LiSc2Te4 (R-3m) by r²SCAN+rVV10 -> volume 27.9 Å³/atom